Calculated properties

AgAsS2 (R-3m); PBE; density: 5.332 g/cm³; mean distance to the nearest neighbour: 2.647 Å; lattice constant a: 3.743 Å; lattice constant c: 19.01 Å; mean distance from the As site to its 6 nearest neighbours: 2.613 Å; vs experiment: AgAsS2 (smithite, C2/c): density 4.88 g/cm³
B2 PdLi; PBE (remark: doubtful); density: 7.036 g/cm³
Cu (P4132); PBEsol; density: 8.990 g/cm³; mean distance to the nearest neighbour: 2.423 Å; lattice constant a: 6.169 Å; mean distance from the Cu site to its 12 nearest neighbours: 2.550 Å; vs experiment: Cu (phase not stated): density 9000 kg/m³ (150 K)
In2Sc2LaN5 (R3m); PBE; density: 6.536 g/cm³; mean distance to the nearest neighbour: 2.338 Å; lattice constant a: 3.383 Å; lattice constant c: 40.65 Å; mean distance from the La site to its 6 nearest neighbours: 2.517 Å
AsAl2B3N6 (Amm2); PBE+D3(BJ); density: 3.092 g/cm³; mean distance to the nearest neighbour: 1.575 Å; lattice constant a: 6.190 Å; lattice constant b: 2.780 Å; lattice constant c: 15.31 Å; mean distance from the As site to its 3 nearest neighbours: 1.808 Å
NbYSe2Te2 (P-6m2); PBE+D3(BJ); density: 6.472 g/cm³; mean distance to the nearest neighbour: 2.830 Å; lattice constant a: 3.564 Å; lattice constant c: 13.88 Å; mean distance from the Y site to its 6 nearest neighbours: 3.037 Å
germanium (P6_3/mmc); PBEsol; density: 6.528 g/cm³; mean distance to the nearest neighbour: 2.932 Å; lattice constant a: 2.932 Å; lattice constant c: 9.929 Å; mean distance from the Ge site to its 12 nearest neighbours: 2.968 Å; vs experiment: Ge (diamond cubic, Fd-3m): density 5.323 g/cm³ (293 K)
SnIn2HgMg2 (Pm); PBEsol; density: 7.103 g/cm³; mean distance to the nearest neighbour: 3.060 Å; lattice constant a: 6.502 Å; lattice constant b: 4.428 Å; lattice constant c: 9.707 Å; β of the conventional cell: 91.23 °
SnTiSr2O6 (P4/mmm); LDA; density: 5.907 g/cm³; mean distance to the nearest neighbour: 2.104 Å; lattice constant a: 3.953 Å; lattice constant c: 7.875 Å; mean distance from the Ti site to its 6 nearest neighbours: 1.950 Å
PbInAsI2 (P-6m2); rVV10; density: 5.114 g/cm³; mean distance to the nearest neighbour: 3.015 Å; lattice constant a: 4.449 Å; lattice constant c: 12.32 Å; mean distance from the In site to its 3 nearest neighbours: 2.569 Å
vacancy-ordered double perovskite rubidium hexaiodoplatinate, +3% biaxial strain in the (001) plane; r2SCAN; density: 4.981 g/cm³; mean distance to the nearest neighbour: 2.990 Å; shortest distance from Rb to its first shell of neighbours: 4.016 Å; longest distance from Rb to its first shell of neighbours: 4.143 Å; strain normal to the (001) plane: -3.736 %
ordered InAs0.5Sb0.5 (P3m1); PBE; density: 5.413 g/cm³; mean distance to the nearest neighbour: 2.725 Å; lattice constant a: 4.510 Å; lattice constant c: 7.424 Å; mean distance from the In site to its 4 nearest neighbours: 2.771 Å
MnMgC2O6 (R-3); PBEsol; density: 3.417 g/cm³; mean distance to the nearest neighbour: 1.459 Å; lattice constant a: 4.701 Å; lattice constant c: 15.18 Å; mean distance from the Mg site to its 6 nearest neighbours: 2.096 Å
ScInO3 (P63/mmc); PBEsol; density: 5.359 g/cm³; mean distance to the nearest neighbour: 2.107 Å; lattice constant a: 3.486 Å; lattice constant c: 12.24 Å; mean distance from the In site to its 5 nearest neighbours: 2.068 Å
ordered Zr0.5Hf0.5C (Pmmn); r2SCAN; density: 9.558 g/cm³; mean distance to the nearest neighbour: 2.325 Å; lattice constant a: 3.304 Å; lattice constant b: 4.673 Å; lattice constant c: 6.610 Å; mean distance from the Hf site to its 6 nearest neighbours: 2.327 Å
face-centered cubic titanium; PBEsol; density: 4.774 g/cm³; mean distance to the nearest neighbour: 2.866 Å; lattice constant a: 4.053 Å; mean distance from the Ti site to its 12 nearest neighbours: 2.866 Å; vs experiment: Ti (P63/mmc): density 4.5 g/cm³ (298 K); Ti (fcc, Fm-3m): a = 4.02 Å (film, nanostructure, nanocrystalline, initial growth stage, ion-beam sputtered)